DFT results

hybrid DFT (HSE06) run on β-silicon nitride, C at the Si position neighboring O at the N position (remark: some electrons of C_Si–O_N(-3) may be the host's own; the host may rearrange around O_N(-1)) finished: binding energy (positive if they attract) (C_Si(-2) + O_N(-1) → C_Si–O_N(-3)) = 1.42 eV